Calculated properties

## amorphous Al2O3 with 7.2 OH per 100 Å² of surface, reaction [C6H6N]* + WCl5 → Cl* + [C6H6N]WCl4 at a full inhibitor layer of aniline (bound by aniline + OH* → C6H6N* + H2O; 4.5 per nm²), cell footprint 1.11 nm², gas pressure set to 10 Pa
transition-state theory on optB88-vdW//r²SCAN+rVV10 results
remark: not checked against measurements; one patch of a glass that a learned potential made; the slab has a lower form; the top may be a constrained point on the way into the layer; with estimated vibrations
Arrhenius activation energy of the reaction from the adsorbed state (400 °C): 2.59 eV
log10 of the rate constant of the reaction from the adsorbed state in s⁻¹ (400 °C): -7.6
log10 of the reverse rate constant in s⁻¹ (400 °C): -8.0
log10 of the reaction probability per collision (400 °C): -20.9

## clean W(110), reaction HfCl4 → HfCl3* + Cl* at a full inhibitor layer of methanesulfonic acid (bound by MeSO3H → CH3SO3* + ½ H2; 6.1 per nm²), cell footprint 1.48 nm², gas pressure set to 10 Pa
transition-state theory on rev-vdW-DF2//r²SCAN+rVV10 results
remark: not checked against measurements; an inhibitor lifts off the surface, over an unknown barrier; from a constrained structure, not a true saddle; includes a rearrangement of the surface; the inhibitors move aside, over an unknown barrier; with estimated vibrations
Arrhenius activation energy of the reaction from the adsorbed state (250 °C): 0.50 eV
log10 of the rate constant of the reaction from the adsorbed state in s⁻¹ (250 °C): 8.3
log10 of the forward rate per site in s⁻¹, ignoring the reverse reaction (250 °C): 2.4

## amorphous SiO2 with 4.1 OH per nm², reaction Ru(acac)2(CO)2 → Ru(acac)2(CO)* + CO (Ru(acac)2(CO)2 = bis(acetylacetonato)dicarbonylruthenium) at a full inhibitor layer of acetic acid (bound by AcOH + OH* → C2H3O2* + H2O; 3.4 per nm²), 1.45 nm² cell, gas at 10 Pa
transition-state theory on optB88-vdW//r²SCAN+rVV10 results
remark: not checked against measurements; an unconfirmed saddle; crowded by its periodic images; one patch of a glass that a learned potential made; the slab has a lower form; with estimated vibrations
Arrhenius activation energy of the reaction from the adsorbed state (250 °C): 2.10 eV
log10 of the rate constant of the reaction from the adsorbed state in s⁻¹ (250 °C): -9.2

## a-Si3N4 with 4.3 NH2/nm² and 4.3 NH/nm², reaction [C5H7O2]* + Hf(MeCp)2Me2 → Me* + [C5H7O2]Hf(MeCp)2Me (Hf(MeCp)2Me2 = dimethylbis(methylcyclopentadienyl)hafnium) at a full inhibitor layer of acetylacetone (enol) (bound by Hacac + NH2* → C5H7O2* + NH3; 3.4 per nm²), cell footprint 1.16 nm², gas pressure set to 10 Pa
transition-state theory on HSE06-D3(BJ)//r²SCAN+rVV10 results
remark: not checked against measurements; from a constrained structure, not a true saddle; its edge-sharing tetrahedra may be unusually reactive; one patch of a glass that a learned potential made; the slab has a lower form; with estimated vibrations
Arrhenius activation energy of the reaction from the adsorbed state (250 °C): 4.41 eV
log10 of the rate constant of the reaction from the adsorbed state in s⁻¹ (250 °C): -31.2
log10 of the reaction probability per collision (250 °C): -43.0

## clean Ru(0001), reaction HfCl4 → HfCl3* + Cl* at a full inhibitor layer of hexafluoroacetylacetone (enol) (bound by Hhfac → C5HO2F6* + ½ H2; 2.5 per nm²), less one molecule per cell,, cell footprint 1.57 nm², gas pressure set to 10 Pa
transition-state theory on rev-vdW-DF2//r²SCAN+rVV10 results
remark: not checked against measurements; with estimated vibrations
Arrhenius activation energy of the reaction from the adsorbed state (250 °C): 0.42 eV
log10 of the rate constant of the reaction from the adsorbed state in s⁻¹ (250 °C): 9.0
log10 of the reverse rate constant in s⁻¹ (250 °C): 9.4
log10 of the forward rate per site in s⁻¹, ignoring the reverse reaction (250 °C): 4.1

## clean (100)-oriented TiN surface, reaction [C6H5N]H* + Mo(NtBu)2(NMe2)2 → [C6H5N]Mo(NtBu)2(NMe2)* + HNMe2 (Mo(NtBu)2(NMe2)2 = bis(tert-butylimido)bis(dimethylamido)molybdenum) at a full inhibitor layer of aniline (bound by aniline → C6H6N* + ½ H2; 4.5 per nm²), less one molecule per cell,, cell footprint 1.78 nm², gas pressure set to 10 Pa
transition-state theory on rev-vdW-DF2//r²SCAN+rVV10 results
remark: not checked against measurements; an unconfirmed saddle; with estimated vibrations
Arrhenius activation energy of the reaction from the adsorbed state (250 °C): 1.51 eV
log10 of the rate constant of the reaction from the adsorbed state in s⁻¹ (250 °C): -6.0
log10 of the reaction probability per collision (250 °C): -23.9

## clean Cu(111), reaction [C5H7O2]* + HfCp(NMe2)3 → NMe2* + [C5H7O2]Hf(C5H5)(NMe2)2* (HfCp(NMe2)3 = (cyclopentadienyl)tris(dimethylamido)hafnium) at a full inhibitor layer of acetylacetone (enol) (bound by Hacac → C5H7O2* + ½ H2; 2.7 per nm²), less one molecule per cell,, cell footprint 1.48 nm², gas pressure set to 10 Pa
transition-state theory on rev-vdW-DF2//r²SCAN+rVV10 results
remark: not checked against measurements; an unconfirmed saddle; with estimated vibrations
Arrhenius activation energy of the reaction from the adsorbed state (250 °C): 0.86 eV
log10 of the rate constant of the reaction from the adsorbed state in s⁻¹ (250 °C): 1.5
log10 of the forward rate per site in s⁻¹, ignoring the reverse reaction (250 °C): -5.7

## amorphous HfO2 with 6.7 OH per 100 Å² of surface, reaction O-H* + HfCp(NMe2)3 → O-Hf(C5H5)(NMe2)2* + HNMe2 (HfCp(NMe2)3 = (cyclopentadienyl)tris(dimethylamido)hafnium) at a full inhibitor layer of methanesulfonic acid (bound by MeSO3H + OH* → CH3SO3* + H2O; 4.2 per nm²), less one molecule per cell,, cell footprint 1.19 nm², gas pressure set to 10 Pa
transition-state theory on r²SCAN+rVV10 results
remark: not checked against measurements; a spectator ligand has slipped on or left its metal; an unconfirmed saddle; one patch of a glass that a learned potential made; the reference layer relaxed to a lower form; with estimated vibrations
Arrhenius activation energy of the reaction from the adsorbed state (250 °C): 1.49 eV
log10 of the prefactor of the reaction from the adsorbed state in s⁻¹ (250 °C): 8.1
log10 of the rate constant of the reaction from the adsorbed state in s⁻¹ (250 °C): -6.3
log10 of the reaction probability per collision (250 °C): -19.2

## Cu2O(100) with 5.6 bridging OH per nm² (a model of copper's native oxide), carrying the product of O-H* + Ru(PhEt)(Et-chd) → O-Ru(PhEt)(Et-chd·H)*, reaction Ru(PhEt)(Et-chd·H)* + H2 → Ru(Et-chd·H)(H2)* + PhEt, cell footprint 1.43 nm², gas pressure set to 10 Pa
transition-state theory on rev-vdW-DF2//r²SCAN+rVV10 results
remark: not checked against measurements; a lower path may exist; from a constrained structure, not a true saddle; with estimated vibrations
Arrhenius activation energy of the reaction from the adsorbed state (250 °C): 0.93 eV
log10 of the rate constant of the reaction from the adsorbed state in s⁻¹ (250 °C): 2.4
log10 of the reaction probability per collision (250 °C): -9.9

## m-ZrO2(-111) hydroxylated with 4.5 bridging OH nm⁻², reaction O-H* + HfCl4 → O-HfCl3* + HCl at a full inhibitor layer of butanethiol (bound by BuSH + OH* → C4H9S* + H2O; 3.0 per nm²), cell footprint 1.33 nm², gas pressure set to 10 Pa
transition-state theory on rev-vdW-DF2//r²SCAN+rVV10 results
remark: not checked against measurements; from a constrained structure, not a true saddle; the products lie above the transition state; with estimated vibrations
Arrhenius activation energy of the reaction from the adsorbed state (250 °C): 1.11 eV
log10 of the rate constant of the reaction from the adsorbed state in s⁻¹ (250 °C): 2.4
log10 of the reaction probability per collision (250 °C): 0.0

## amorphous TiO2 with 4.1 OH per nm², reaction O-H* + MoCl5 → O-MoCl4* + HCl, 1.46 nm² cell, gas at 10 Pa
transition-state theory on optB88-vdW//r²SCAN+rVV10 results
remark: r2SCAN+rVV10 missed its lab check on sticking probabilities; includes a surface proton's move; one patch of a glass that a learned potential made; with estimated vibrations
Arrhenius activation energy of the reaction from the adsorbed state (250 °C): 0.50 eV
log10 of the rate constant of the reaction from the adsorbed state in s⁻¹ (250 °C): 7.9

## clean Mo(110), reaction SiMe3(OMe) → C4H11OSi* + H* (by C-H scission; SiMe3(OMe) = methoxytrimethylsilane), cell footprint 1.12 nm², gas pressure set to 10 Pa
transition-state theory on r²SCAN+rVV10 results
remark: this method missed its lab check on sticking probabilities; with estimated vibrations
Arrhenius activation energy of the reaction from the adsorbed state (250 °C): 0.34 eV
log10 of the prefactor of the reaction from the adsorbed state in s⁻¹ (250 °C): 12.7
log10 of the rate constant of the reaction from the adsorbed state in s⁻¹ (250 °C): 9.5
log10 of the reverse rate constant in s⁻¹ (250 °C): 0.1
log10 of the reaction probability per collision (250 °C): 0.0